Relaxed structures from a DFT study of As on Ga's site at the Ga core of the 30° Shockley partial in GaP (F-43m)

They can include metastable forms and reference structures, such as a clean host or a free molecule. Learned potentials proposed many of the starting structures, and made any amorphous part.

The defect in the perfect supercell (AsGa287P288, charge -2), relaxed in r2SCAN:
576
Lattice="20.0321 -18.8864 0 20.0321 18.8864 0 0 0 15.4207" pbc="T T T"
P 20.033 -16.525 0
Ga 22.256 -15.739 0
P 15.58 -13.375 0
P 22.258 -13.378 0
Ga 17.806 -12.59 0
Ga 24.484 -12.589 -0.001
P 11.129 -10.228 -0.001
P 17.806 -10.229 0
P 24.484 -10.23 0.001
Ga 13.354 -9.443 -0.001
Ga 20.033 -9.444 0
P 13.355 -7.081 -0.001
P 20.03 -7.084 0
P 26.706 -7.079 0.007
Ga 8.904 -6.293 -0.001
Ga 15.581 -6.295 -0.001
Ga 22.26 -6.299 0
P 28.923 -3.958 0.002
P 8.904 -3.933 -0.001
P 15.581 -3.935 -0.001
P 22.259 -3.937 -0.001
Ga 17.809 -3.15 0
Ga 4.447 -3.148 -0.002
Ga 11.129 -3.145 0
Ga 31.122 -3.115 0.012
P 4.45 -0.788 0
P 11.129 -0.786 0
P 17.809 -0.791 0
P 24.487 -0.79 0
P 31.149 -0.756 0.02
Ga 6.674 0.001 0
Ga 13.355 0.003 0
Ga 20.035 -0.002 -0.001
Ga 26.717 -0.006 -0.001
P 6.675 2.359 -0.001
P 13.356 2.36 0
P 20.034 2.358 -0.001
P 26.711 2.359 0
P 33.386 2.362 0.001
Ga 15.583 3.147 0
Ga 22.261 3.146 -0.001
Ga 35.611 3.148 -0.001
Ga 8.901 3.15 -0.001
Ga 28.936 3.15 -0.002
P 8.899 5.503 -0.001
P 15.583 5.501 0.001
P 22.259 5.507 -0.001
P 28.934 5.513 -0.001
Ga 17.804 6.298 0.001
Ga 24.484 6.295 -0.001
Ga 31.161 6.296 -0.001
P 17.805 8.656 0
P 24.485 8.657 -0.001
Ga 13.346 9.392 0.029
Ga 20.027 9.446 -0.001
Ga 26.708 9.446 -0.001
P 20.041 11.805 0.002
P 26.712 11.806 -0.001
Ga 15.58 12.58 0.004
Ga 22.258 12.59 0
Ga 17.79 15.734 0.006
Ga 20.028 18.884 -0.001
P 13.449 11.693 0.187
Ga 18.916 -15.742 1.926
P 18.917 -13.38 1.927
P 25.598 -13.376 1.927
Ga 14.467 -12.59 1.928
Ga 21.143 -12.593 1.927
P 14.467 -10.228 1.928
P 21.143 -10.232 1.928
P 27.825 -10.227 1.924
Ga 10.016 -9.442 1.926
Ga 16.693 -9.443 1.927
Ga 23.371 -9.444 1.926
P 10.019 -7.08 1.926
P 16.692 -7.082 1.927
P 23.36 -7.084 1.932
P 30.027 -7.079 1.911
Ga 12.243 -6.294 1.926
Ga 18.919 -6.298 1.927
Ga 25.592 -6.303 1.923
Ga 32.256 -6.317 1.947
P 5.565 -3.933 1.926
P 12.243 -3.934 1.927
P 18.92 -3.938 1.927
P 25.591 -3.938 1.931
P 32.266 -3.944 1.915
Ga 21.148 -3.151 1.926
Ga 27.824 -3.161 1.918
Ga 34.497 -3.159 1.918
Ga 7.789 -3.146 1.927
Ga 14.469 -3.147 1.927
P 1.115 -0.788 1.927
P 7.79 -0.786 1.927
P 14.469 -0.787 1.927
P 21.147 -0.79 1.927
P 27.822 -0.791 1.929
P 34.495 -0.792 1.923
Ga 3.337 0.001 1.928
Ga 10.015 0.003 1.928
Ga 16.696 -0.002 1.927
Ga 23.375 -0.004 1.926
Ga 30.043 0.023 1.935
Ga 36.72 -0.009 1.923
P 3.34 2.361 1.928
P 10.016 2.36 1.927
P 16.696 2.355 1.927
P 23.373 2.358 1.926
P 30.041 2.382 1.936
P 36.723 2.357 1.926
Ga 18.921 3.147 1.927
Ga 25.6 3.146 1.927
Ga 32.274 3.149 1.927
Ga 5.565 3.151 1.927
Ga 12.242 3.153 1.927
P 12.243 5.507 1.925
P 18.921 5.506 1.927
P 25.598 5.508 1.926
P 32.273 5.512 1.928
Ga 7.793 6.303 1.925
Ga 14.48 6.275 1.945
Ga 21.145 6.296 1.927
Ga 27.822 6.298 1.926
P 14.484 8.618 1.944
P 21.147 8.655 1.926
P 27.823 8.659 1.926
Ga 23.37 9.444 1.927
Ga 10.026 9.451 1.919
Ga 16.694 9.451 1.931
P 16.736 11.806 1.937
P 23.377 11.805 1.927
Ga 18.944 12.584 1.946
Ga 25.598 12.593 1.927
P 18.926 14.948 1.927
Ga 21.143 15.735 1.928
Ga 28.936 -6.304 3.845
Ga 31.166 -3.157 3.845
Ga 15.587 12.579 3.845
P 20.03 -16.528 3.854
Ga 22.256 -15.74 3.855
P 15.578 -13.38 3.855
P 22.257 -13.379 3.855
Ga 17.804 -12.594 3.855
Ga 24.485 -12.589 3.854
P 11.128 -10.227 3.855
P 17.804 -10.232 3.855
P 24.484 -10.23 3.855
Ga 13.354 -9.442 3.855
Ga 20.031 -9.445 3.855
Ga 26.715 -9.441 3.852
P 13.354 -7.081 3.854
P 20.025 -7.085 3.857
P 26.703 -7.082 3.856
Ga 8.908 -6.293 3.853
Ga 15.579 -6.296 3.854
Ga 22.252 -6.299 3.856
P 8.905 -3.933 3.854
P 15.58 -3.936 3.854
P 22.255 -3.937 3.856
P 28.934 -3.939 3.852
P 35.609 -3.941 3.851
Ga 17.808 -3.152 3.854
Ga 24.485 -3.153 3.855
Ga 4.452 -3.146 3.856
Ga 11.13 -3.145 3.855
P 4.453 -0.785 3.855
P 11.13 -0.786 3.855
P 17.809 -0.793 3.853
P 24.483 -0.789 3.856
P 31.157 -0.788 3.853
P 37.836 -0.792 3.853
Ga 6.678 0.003 3.855
Ga 13.356 0.001 3.855
Ga 20.035 -0.004 3.854
Ga 26.712 -0.006 3.853
Ga 33.384 -0.008 3.851
P 6.679 2.363 3.855
P 13.357 2.359 3.855
P 20.035 2.357 3.854
P 26.709 2.36 3.856
P 33.384 2.358 3.855
Ga 15.588 3.135 3.862
Ga 22.261 3.146 3.853
Ga 35.61 3.143 3.854
Ga 8.905 3.153 3.855
Ga 28.931 3.158 3.86
P 8.906 5.511 3.854
P 15.592 5.487 3.867
P 22.261 5.506 3.853
P 28.931 5.519 3.858
Ga 11.134 6.302 3.853
Ga 17.811 6.293 3.858
Ga 24.485 6.295 3.854
Ga 31.16 6.297 3.855
P 11.132 8.659 3.853
P 17.812 8.651 3.856
P 24.487 8.656 3.853
Ga 13.362 9.445 3.85
Ga 20.035 9.441 3.857
Ga 26.709 9.448 3.853
P 13.356 11.805 3.867
P 20.059 11.802 3.866
P 26.717 11.808 3.852
Ga 22.274 12.59 3.862
P 22.263 14.952 3.856
Ga 17.801 15.73 3.851
Ga 20.028 18.882 3.854
Ga 18.916 -15.743 5.782
P 18.917 -13.38 5.782
P 25.598 -13.376 5.782
Ga 14.465 -12.593 5.782
Ga 21.144 -12.592 5.783
P 14.465 -10.231 5.782
P 21.144 -10.232 5.782
P 27.825 -10.227 5.783
Ga 10.015 -9.44 5.782
Ga 16.691 -9.445 5.782
Ga 23.372 -9.444 5.782
P 10.018 -7.079 5.782
P 16.687 -7.084 5.782
P 23.365 -7.083 5.783
P 30.046 -7.079 5.784
Ga 12.243 -6.294 5.783
Ga 18.912 -6.299 5.783
Ga 25.595 -6.299 5.783
Ga 32.283 -6.303 5.785
P 5.57 -3.932 5.782
P 12.242 -3.934 5.783
P 18.916 -3.938 5.782
P 25.596 -3.936 5.782
P 32.27 -3.937 5.781
Ga 21.144 -3.151 5.782
Ga 27.829 -3.156 5.782
Ga 34.498 -3.16 5.782
Ga 7.793 -3.144 5.782
Ga 14.468 -3.148 5.782
P 1.112 -0.789 5.782
P 7.793 -0.784 5.782
P 14.469 -0.789 5.783
P 21.144 -0.79 5.782
P 27.822 -0.79 5.782
P 34.496 -0.793 5.782
Ga 3.336 -0.001 5.782
Ga 10.018 0.005 5.783
Ga 16.699 -0.011 5.784
Ga 23.371 -0.003 5.782
Ga 30.05 -0.005 5.781
Ga 36.721 -0.009 5.782
P 16.702 2.344 5.784
P 3.338 2.361 5.782
P 10.019 2.363 5.783
P 23.371 2.359 5.782
P 30.045 2.362 5.782
P 36.723 2.357 5.782
Ga 18.924 3.143 5.783
Ga 25.597 3.146 5.782
Ga 32.272 3.144 5.782
Ga 5.565 3.151 5.782
Ga 12.246 3.152 5.783
P 12.245 5.51 5.783
P 18.927 5.502 5.783
P 25.597 5.509 5.782
P 32.272 5.508 5.782
Ga 7.795 6.301 5.783
Ga 14.473 6.296 5.784
Ga 21.15 6.293 5.783
Ga 27.818 6.306 5.782
P 14.471 8.654 5.784
P 21.153 8.652 5.783
P 27.821 8.665 5.782
Ga 10.024 9.449 5.783
Ga 16.697 9.443 5.783
Ga 23.375 9.442 5.782
P 16.697 11.803 5.782
P 23.394 11.803 5.782
Ga 18.922 12.586 5.782
Ga 25.611 12.593 5.782
P 18.919 14.949 5.782
Ga 21.142 15.735 5.782
P 20.031 -16.528 7.71
Ga 22.256 -15.74 7.71
P 15.578 -13.38 7.71
P 22.257 -13.379 7.71
Ga 17.804 -12.594 7.71
Ga 24.485 -12.589 7.711
P 11.128 -10.227 7.709
P 17.804 -10.232 7.709
P 24.484 -10.23 7.71
Ga 13.354 -9.442 7.71
Ga 20.031 -9.445 7.71
Ga 26.715 -9.441 7.714
P 13.354 -7.081 7.71
P 20.024 -7.085 7.708
P 26.703 -7.081 7.71
Ga 8.908 -6.293 7.711
Ga 15.579 -6.296 7.711
Ga 22.251 -6.299 7.708
Ga 28.937 -6.303 7.722
P 8.905 -3.932 7.711
P 15.58 -3.936 7.711
P 22.255 -3.937 7.708
P 28.934 -3.938 7.712
P 35.609 -3.941 7.713
Ga 17.808 -3.152 7.712
Ga 24.485 -3.153 7.709
Ga 31.165 -3.155 7.717
Ga 4.452 -3.146 7.709
Ga 11.13 -3.145 7.711
P 4.454 -0.785 7.709
P 11.13 -0.786 7.71
P 17.809 -0.794 7.713
P 24.482 -0.789 7.708
P 31.157 -0.786 7.709
P 37.836 -0.791 7.711
Ga 6.678 0.003 7.71
Ga 13.356 0.002 7.71
Ga 20.035 -0.004 7.711
Ga 26.712 -0.005 7.711
Ga 33.384 -0.008 7.713
P 6.679 2.363 7.71
P 13.357 2.36 7.711
P 20.035 2.357 7.712
P 26.709 2.36 7.708
P 33.384 2.358 7.709
Ga 15.587 3.138 7.706
Ga 22.261 3.146 7.711
Ga 35.61 3.143 7.71
Ga 8.905 3.154 7.711
Ga 28.931 3.159 7.702
P 8.906 5.512 7.712
P 15.591 5.49 7.702
P 22.261 5.506 7.712
P 28.931 5.52 7.705
Ga 11.134 6.303 7.713
Ga 17.811 6.294 7.708
Ga 24.485 6.295 7.711
Ga 31.16 6.298 7.709
P 11.132 8.659 7.713
P 17.812 8.651 7.71
P 24.487 8.656 7.712
Ga 13.362 9.446 7.718
Ga 20.035 9.442 7.708
Ga 26.709 9.448 7.712
P 13.356 11.806 7.705
P 20.059 11.802 7.698
P 26.717 11.808 7.713
Ga 15.587 12.58 7.719
Ga 22.274 12.59 7.703
P 22.263 14.952 7.709
Ga 17.801 15.73 7.714
Ga 20.028 18.882 7.711
Ga 18.916 -15.742 9.638
P 18.917 -13.38 9.637
P 25.598 -13.376 9.638
Ga 14.467 -12.59 9.637
Ga 21.143 -12.592 9.638
P 14.467 -10.228 9.637
P 21.143 -10.232 9.637
P 27.825 -10.226 9.642
Ga 10.016 -9.442 9.638
Ga 16.693 -9.443 9.637
Ga 23.371 -9.444 9.639
P 10.019 -7.081 9.639
P 16.692 -7.082 9.638
P 23.36 -7.084 9.632
Ga 12.243 -6.294 9.639
Ga 18.919 -6.298 9.638
Ga 25.591 -6.302 9.642
Ga 32.255 -6.312 9.625
P 5.565 -3.933 9.639
P 12.243 -3.934 9.638
P 18.921 -3.938 9.639
P 25.591 -3.938 9.634
P 32.265 -3.94 9.647
Ga 21.148 -3.152 9.638
Ga 27.823 -3.161 9.646
Ga 34.497 -3.158 9.646
Ga 7.789 -3.146 9.638
Ga 14.469 -3.147 9.638
P 1.115 -0.787 9.637
P 7.79 -0.786 9.638
P 14.469 -0.787 9.638
P 21.147 -0.79 9.638
P 27.822 -0.79 9.634
P 34.495 -0.791 9.641
Ga 3.337 0.001 9.637
Ga 10.016 0.003 9.638
Ga 16.696 -0.002 9.639
Ga 23.375 -0.004 9.639
Ga 30.042 0.026 9.626
Ga 36.72 -0.009 9.642
P 3.34 2.362 9.637
P 10.017 2.361 9.639
P 16.697 2.356 9.639
P 23.373 2.358 9.638
P 30.041 2.384 9.627
P 36.723 2.357 9.638
Ga 18.922 3.147 9.638
Ga 25.6 3.146 9.638
Ga 32.274 3.149 9.637
Ga 5.565 3.151 9.638
Ga 12.242 3.154 9.638
P 12.243 5.509 9.641
P 18.922 5.506 9.639
P 25.598 5.508 9.638
P 32.273 5.513 9.636
Ga 7.793 6.303 9.641
Ga 14.479 6.28 9.625
Ga 21.146 6.296 9.638
Ga 27.822 6.298 9.638
P 14.481 8.626 9.628
P 21.147 8.655 9.639
P 27.823 8.659 9.638
Ga 23.37 9.444 9.638
Ga 10.026 9.453 9.648
Ga 16.695 9.451 9.635
P 16.738 11.806 9.625
P 23.378 11.804 9.637
Ga 18.946 12.585 9.619
Ga 25.599 12.593 9.638
P 18.927 14.949 9.637
Ga 21.144 15.736 9.637
P 30.028 -7.078 9.656
P 13.448 11.709 11.395
Ga 31.12 -3.109 11.547
P 31.148 -0.751 11.54
Ga 13.344 9.401 11.546
P 20.033 -16.525 11.565
Ga 22.257 -15.738 11.565
P 15.58 -13.375 11.564
P 22.258 -13.378 11.565
Ga 17.806 -12.59 11.565
Ga 24.484 -12.589 11.566
P 11.129 -10.228 11.565
P 17.806 -10.229 11.565
P 24.484 -10.23 11.565
Ga 13.354 -9.442 11.565
Ga 20.033 -9.444 11.565
Ga 26.714 -9.436 11.575
P 13.355 -7.081 11.566
P 20.031 -7.084 11.565
P 26.705 -7.079 11.558
Ga 8.904 -6.293 11.565
Ga 15.581 -6.295 11.566
Ga 22.26 -6.299 11.566
P 28.923 -3.957 11.562
P 8.904 -3.933 11.565
P 15.581 -3.935 11.565
P 22.259 -3.937 11.565
P 35.61 -3.94 11.567
Ga 17.809 -3.15 11.566
Ga 24.491 -3.154 11.567
Ga 4.446 -3.148 11.566
Ga 11.129 -3.145 11.565
P 4.45 -0.788 11.565
P 11.129 -0.786 11.565
P 17.809 -0.791 11.566
P 24.487 -0.79 11.565
P 37.842 -0.785 11.567
Ga 6.674 0.001 11.565
Ga 13.355 0.003 11.566
Ga 20.036 -0.002 11.566
Ga 26.717 -0.006 11.565
Ga 33.388 -0.004 11.575
P 6.676 2.359 11.566
P 13.356 2.361 11.566
P 20.034 2.358 11.566
P 26.711 2.359 11.565
P 33.386 2.363 11.563
Ga 15.583 3.147 11.566
Ga 22.261 3.146 11.566
Ga 35.611 3.148 11.566
Ga 8.901 3.151 11.566
Ga 28.936 3.151 11.565
P 8.9 5.505 11.567
P 15.583 5.502 11.565
P 22.259 5.507 11.566
P 28.934 5.513 11.565
Ga 11.123 6.308 11.569
Ga 17.805 6.298 11.565
Ga 24.484 6.295 11.566
Ga 31.161 6.296 11.565
P 11.111 8.656 11.584
P 17.805 8.655 11.566
P 24.485 8.657 11.566
Ga 20.027 9.446 11.566
Ga 26.708 9.446 11.565
P 20.041 11.805 11.563
P 26.712 11.806 11.566
Ga 15.587 12.582 11.556
Ga 22.258 12.59 11.564
P 22.256 14.951 11.567
Ga 17.792 15.735 11.558
Ga 20.028 18.885 11.566
Ga 28.955 -6.341 11.652
Ga 18.926 -15.727 13.493
P 18.925 -13.368 13.493
P 25.59 -13.387 13.493
Ga 14.467 -12.591 13.493
Ga 21.149 -12.585 13.493
P 14.467 -10.229 13.493
P 21.147 -10.227 13.493
P 27.824 -10.239 13.494
Ga 10.016 -9.441 13.493
Ga 16.694 -9.444 13.493
Ga 23.375 -9.441 13.493
Ga 30.021 -9.348 13.494
P 10.017 -7.08 13.493
P 16.693 -7.083 13.493
P 23.371 -7.081 13.493
P 30.167 -7.04 13.493
Ga 12.242 -6.294 13.493
Ga 18.92 -6.298 13.493
Ga 25.606 -6.305 13.493
As 33.026 -6.019 13.501
P 5.565 -3.934 13.493
P 12.242 -3.933 13.493
P 18.92 -3.937 13.493
P 25.601 -3.939 13.493
P 32.233 -3.668 13.488
Ga 21.149 -3.151 13.493
Ga 27.837 -3.157 13.492
Ga 7.789 -3.146 13.493
Ga 14.469 -3.146 13.493
Ga 34.488 -3.147 13.491
P 1.109 -0.792 13.492
P 7.79 -0.786 13.493
P 14.469 -0.787 13.493
P 21.148 -0.79 13.493
P 27.825 -0.79 13.492
P 34.531 -0.762 13.491
Ga 3.331 -0.005 13.493
Ga 10.015 0.003 13.493
Ga 16.696 -0.002 13.493
Ga 23.377 -0.004 13.493
Ga 30.055 -0.003 13.491
Ga 36.734 0.026 13.492
P 3.334 2.355 13.493
P 10.016 2.361 13.493
P 16.696 2.356 13.493
P 23.373 2.358 13.493
P 30.047 2.364 13.492
P 36.739 2.382 13.492
Ga 5.558 3.144 13.493
Ga 18.921 3.148 13.493
Ga 25.6 3.145 13.493
Ga 32.275 3.146 13.492
Ga 12.242 3.155 13.493
P 12.241 5.51 13.493
P 18.92 5.507 13.493
P 25.598 5.508 13.493
P 32.274 5.51 13.492
Ga 7.782 6.299 13.494
Ga 14.47 6.3 13.494
Ga 21.144 6.297 13.493
Ga 27.822 6.299 13.492
P 14.463 8.65 13.495
P 21.145 8.657 13.493
P 27.822 8.66 13.493
Ga 16.688 9.449 13.493
Ga 23.369 9.444 13.493
P 16.694 11.802 13.492
P 23.376 11.805 13.493
Ga 18.913 12.577 13.493
Ga 25.597 12.592 13.493
P 18.908 14.945 13.493
Ga 21.129 15.731 13.493
Ga 28.956 -6.342 15.336
Ga 26.714 -9.436 15.411
P 35.607 -3.941 15.417
Ga 24.491 -3.154 15.418
P 37.841 -0.785 15.417
Ga 33.388 -0.005 15.408
Ga 11.122 6.306 15.418
P 11.111 8.654 15.404
P 22.256 14.951 15.419
